Compound	Case	Theory	Remark	⁶⁷Zn quadrupolar coupling constant C_Q [MHz]	Electric-field-gradient (EFG) asymmetry η
a-InGaZnO$_4$ (low density, 5.24 g/cc)	Zn atom (bonded to 4 O; to 5 O without the defect; 2.61 Å from the defect) at an O vacancy holding one H (charge -1; as H on metal; the missing O was bonded to 2 In and 2 Zn; nearest metals In at 1.5 Å, In at 2.1 Å, Zn at 2.5 Å, Zn at 2.6 Å and Ga at 3.9 Å)	r2SCAN meta-GGA	such values missed their lab check; a learned potential made the glass; metals trap two of the electrons, and in HSE06 such forms are almost never as stable as charge +1	19.1	0.87